According to rev-vdW-DF2, MnFeP₂S₆ (C2) has a formation energy from the elements of -0.39 eV per atom.

According to DFT-PBEsol, K₈TiPbO₈ (P1) has a formation energy from the elements of -1.73 eV per atom.

At the PET-MAD-S 1.6 (machine-learned potential) level, HfTaC₂ (P4/mmm) shows a formation energy from the elements of -0.93 eV per atom.

At the PET-OMat-S (machine-learned potential) level, an isolated sheet of PdNb₂SeS₅ shows a formation energy from the elements of -0.80 eV per atom.

At the DFT-PBEsol level, ordered W₀.₅Mo₀.₅Ni₂ (C2/m) shows a formation energy from the elements of -0.10 eV per atom.

At the DFT-PBEsol level, NiCo₂SiGe (P3m1) shows a formation energy from the elements of -0.36 eV per atom.

At the DFT-PBEsol level, ScIn3O6 (R3) shows a formation energy from the elements of -2.24 eV per atom.

According to SevenNet-l3i5 (machine-learned potential), Mn₂GaB (Pmn2₁) has a formation energy from the elements of -0.09 eV per atom.

According to DFT-PBE, Cd8S4Te3Se (P3m1) has a formation energy from the elements of -0.53 eV per atom.

At the SevenNet-0 (machine-learned potential) level, TaAsO₅ (P4/nmm) shows a formation energy from the elements of -2.04 eV per atom.

At the DFT (LDA) level, CuIn₂S₄ (Fd3̄m) shows a formation energy from the elements of -0.58 eV per atom.

According to PBE+D3(BJ), an isolated sheet of ordered AlSe₀.₅S₀.₅ (R3m) (1 layer thick) has a formation energy from the elements of -0.73 eV per atom.